Calculated properties

hydroxylated m-ZrO2(-111) surface (4.5 bridging OH/nm²), reaction O-[C5H13O2Si]* + Ru(EtCp)2 → O-Ru(EtCp)* + [C5H13O2Si]EtCp* (Ru(EtCp)2 = bis(ethylcyclopentadienyl)ruthenium) at a full inhibitor layer of trimethoxy(propyl)silane (bound by Si(nPr)(OMe)3 + H* → SiC5H13O2* + CH4O; 2.3 per nm²), less one molecule per cell,, 1.33 nm² surface unit cell, gas-phase pressure of 10 Pa | transition-state theory on ωB97M-V//r2SCAN+rVV10 (remark: not checked against measurements; with estimated vibrations) | decadic logarithm of the rate coefficient in s⁻¹ for reaction out of the adsorbed state at 250 °C -28.2
H-covered Si(110), reaction GeH3SiH3(g) + H* → SiH3* + GeH4(g) (exchange with a surface group; the molecule's Si atom gives one of its own H atoms to the leaving group, and takes the surface's) at a surface Si atom, 1.25 nm² cell | r2SCAN+rVV10 (remark: not checked against measurements) | energy of adsorption of the unreacted species (exothermic taken as negative) -0.24 eV | reaction energy with reactants and products at infinite separation -0.05 eV | ΔE (separated reactants → adsorbed products, before desorption) -0.20 eV | volatile by-product desorption energy 0.15 eV
SiHN(CH3)2 adsorbed on Si-terminated PtSi(011) (axes b < a < c) | rev-vdW-DF2 | net Bader charge of the adsorbate 0.10 e | work function change upon adsorption at one adsorbate per 1.58 nm² -0.84 eV | highest harmonic vibrational frequency of the adsorbate 3035 cm⁻¹
gas-phase dissociative electron attachment e⁻ + aniline → Ph⁻ + NH2 | ωB97M-V//ωB97X-D3(BJ) (remark: not checked against measurements) | reaction threshold energy from thermochemistry at 0 K 3.36 eV
bare β-Ga2O3(010), reaction Ga* + 2 Zn(CH3)2(g) → [2 Zn in Ga's place, with 1 CH3 adsorbed]* + Ga(CH3)3(g) at a top Ga atom (originally bonded to 3 O), 1.37 nm² cell | RPBE//r2SCAN+rVV10 (remark: not checked against measurements; the surface is metastable, as it has a lower form) | conversion energy ΔE_conv -1.56 eV
IrI2* → IrI* + I* step on the Si-terminated IrSi(011) slab (axes b < a < c) | rev-vdW-DF2 (remark: this method puts whole depositions too far uphill) | reaction energy for separately adsorbed reactants and products 0.12 eV
amorphous InGaZnO4 (cooled at 270 K/ps), Ga atom (bonded to 4 O; 3.62 Å from the defect) at an O vacancy holding one H (charge -1; as H on metal; the missing O was bonded to 2 In, 1 Ga and 1 Zn; nearest metals In at 1.9 Å, Ga at 1.9 Å, Zn at 2.0 Å, In at 2.7 Å and Ga at 3.6 Å) | LAK on r2SCAN geometries (remark: such values missed their lab check; a learned potential made the glass; it may ionize in a larger cell; metals trap two of the electrons, and in HSE06 such forms are almost never as stable as charge +1) | C_Q (e²qQ/h) of ⁷¹Ga 24.3 MHz
W in place of one Pd atom 1.9 Å below the Pd(100) surface | rev-vdW-DF2 | height of the tungsten atom over the uppermost atoms of the pristine surface -1.88 Å | displacement Δr of W from its nominal lattice site 0.05 Å | shortest W–Pd distance 2.68 Å | W Bader charge 1.21 e | largest host-lattice atomic displacement u_max 0.06 Å
ferroelectric orthorhombic HfO2, substitutional yttrium impurity at the hafnium site, μ_tot(q = +1) = 2 μB, μ_tot(q = 0) = 1 μB | HISS (remark: the same atoms are lower as another defect) | ΔQ in the one-dimensional configuration coordinate diagram (+1/0) 3.36 amu^½ Å | maximum displacement of any atom between the q = +1 and q = 0 geometries 0.16 Å
low-density a-SiO2, one Ne atom, TS geometry at one supercell's bottleneck, ringed by 9 Si and 9 O atoms and centred 2.68 Å from the nearest atom of the empty host, with a closest Ne–O contact of 2.74 Å | r2SCAN+rVV10 (remark: the glass is a bond-switching model) | Ne Bader charge -0.01 e | displacement of the most displaced atom of the amorphous host 0.05 Å | host strain energy 0.00 eV
HF adsorbed on germanium (100)-(2×1) terminated with one Cl per dimer atom, molecular adsorption, coverage 0.78 nm⁻² | HSE06-D3//r2SCAN+rVV10 (remark: not checked against measurements) | E_ad (negative values indicate attraction to the surface) -0.32 eV
amorphous Al2O3 with 7.2 OH/nm², HfCl4 adsorbed on a full inhibitor layer of butylphosphonic acid (bound by BuPO3H2 + OH* → PC4H10O3* + H2O; 5.4 per nm²), slab cell with a surface area of 1.11 nm² | transition-state theory on r2SCAN+rVV10 (remark: not checked against measurements; one patch of a glass that a learned potential made; the reference layer relaxed to a lower form; the slab has a lower form; with estimated vibrations) | log10 of the molecular desorption rate constant in s⁻¹ at 150 °C 12.9
an O vacancy in amorphous In-Ga oxide (In:Ga = 3:1) | r2SCAN meta-GGA (remark: a learned potential made the glass; probably too shallow; leaves out levels buried in the valence band; some of its traps are shallow in r2SCAN, and may ionise in a larger cell) | site-to-site standard deviation of the filled Kohn-Sham defect level, q = 0 0.26 eV
TaSi2 (space group P6_222), cobalt diffusion via vacancies, substitutional on the Si site, paired with V_Si | PBEsol on r2SCAN geometries (remark: not checked against measurements) | impurity–vacancy binding energy (positive if attractive) -0.06 eV
MgCl2(s) (space group R-3m), etch reaction MgCl2(s) + PMe3(g) → MgCl2(PMe3)(g) | ωB97M-V//r2SCAN+rVV10 (remark: only r2SCAN+rVV10 has a lab check's verdict) | ΔE_rxn per atom removed (overall reaction) 1.61 eV
amorphous In2O3, O atom (neighbours In at 2.17 Å (which has 5 O), In at 2.22 Å (5 O), In at 2.28 Å (4 O), In at 2.32 Å (6 O); 3.64 Å from the defect) at an O vacancy (charge 0; the missing O was bonded to 3 In; nearest metals In at 1.5 Å, In at 1.8 Å, In at 3.0 Å, In at 3.6 Å and In at 3.7 Å) | LAK ΔSCF on r2SCAN geometries (remark: not checked against measurements; a learned potential made the glass) | O 1s core-level shift (CLS) from the mean O binding energy in the pristine film 0.33 eV